[r2SCAN+rVV10] Ga2TeSeS (space group Cc): formation energy = -0.60 eV atom⁻¹
[r2SCAN+U] CsPu2F8 (space group C2/m): g(E_F) = 0.69 per eV per atom